ωB97M-V//PBE0-D3(BJ) predicts that the gas-phase reaction [Ga(CF3)3]2 → 2 Ga(CF3)3 has a Gibbs energy of reaction at 298 K and 1 bar of 33 kJ/mol, a Gibbs energy of reaction at 500 K and 1 bar of -8 kJ/mol and a Gibbs energy of reaction at 700 K and 1 bar of -47 kJ/mol.